Computed values

1. Al6CoRh5 in #65: WC DOS within ~0.4 eV of EF 0.355 states/eV per atom
2. Ag6Ge2O7 in #4, ε = +2% along [001], all other strain components zero: r2SCAN meta-GGA theoretical smallest direct gap 0.426 eV
3. SnS2 in Fd-3m, +3.6% shear strain between [001] and [110]: HLE16 average electron effective mass 0.53 m_0
4. C13H6S12 in P-1: PBEsol+D3(BJ) theoretical smallest direct gap 1.107 eV